{"formula": "(010) CaPbSnGeTe4 surface", "sg": "#47", "xc": "r²SCAN+rVV10", "E_surf [J m⁻²]": 0.36}
{"formula": "(21-31) Co3Pd3GeSi2 surface", "sg": "#189", "xc": "DFT (r2SCAN)", "E_surf [J m⁻²]": 1.54}
{"formula": "(011) BaCuTiTe3 surface", "sg": "#63", "xc": "DFT-PBEsol", "E_surf [J m⁻²]": 0.35}
{"formula": "K18VAs5S24", "sg": "P-4", "case": "(103) surface", "xc": "DFT (r2SCAN)", "remark": "may be polar", "E_surf [J m⁻²]": 0.39}
{"formula": "HfNbMn3Zn", "sg": "P63mc", "case": "(10-11) surface", "xc": "DFT (r2SCAN)", "E_surf [J m⁻²]": 2.21}
{"formula": "Zr4Sb3", "sg": "I-43d", "case": "(310) surface", "xc": "DFT (r2SCAN)", "E_surf [J m⁻²]": 1.17}
{"formula": "(110) orthorhombic beryllium silicon nitride surface", "sg": "#33", "xc": "DFT (r2SCAN)", "E_surf [J m⁻²]": 2.44}
{"formula": "(114) Co5AlSi2 surface", "sg": "#71", "xc": "DFT (r2SCAN)", "E_surf [J m⁻²]": 1.98}